Formula  Symmetry  System  Method  Calculated electronic band gap [eV]  experiment
Sc4TiO8  C2/m, monoclinic  +0.75% (010) biaxial strain  PBEsol  2.81  -
Sr2AlAu  Amm2, orthorhombic  -  LDA+SOC  0.00  -
MgRu2B2  P4/mbm, tetragonal  -  AM05  0.00  -
MnCo  Pmma, orthorhombic  -  HSE06  0.00  -
wurtzite ZnS  -  +2.25% axial strain in the [1-100] direction  PBEsol  2.07  unstrained ZnS (2H, P63mc): band gap 3.91 eV (2 K, gap at Gamma)
InSb2O4Br  P4/mmm, tetragonal  -  PBEsol  0.74  -
wurtzite GaN  P63mc, hexagonal  -1.2% axial strain in the [11-20] direction  DD-r2SCANH  3.52  unstrained GaN (P63mc): band gap 3.45 eV (298 K, direct)
BeZn3Se2Te2  Pmm2  -  HSE06  2.34  -
Ni2Ge  P63/mmc, hexagonal  -  vdW-DF3-opt1  0.00  -
VRuAgZn  F-43m, cubic  -  HSEsol  0.00  -
Hf4Co  I4/m  at 6 GPa  PBEsol+DMFT  0.00  -
RbCN  Pmmn, orthorhombic  same cell size and shape as KCN  HSE06  6.58  -